Computed values

Within DFT-PBEsol, ZrTaMo6 (Amm2) is found to have a bulk modulus of 240 GPa.
Within SevenNet-l3i5 (machine-learned potential), RbRuO3 (No. 166) is found to have a bulk modulus of 54 GPa.
Within PET-MAD-S 1.6 (machine-learned potential), Mg2CdZnSe4 (Cm) is found to have a bulk modulus of 51 GPa.
Within PET-OMat-S (machine-learned potential), Hg3S2Se (No. 160) is found to have a bulk modulus of 45 GPa.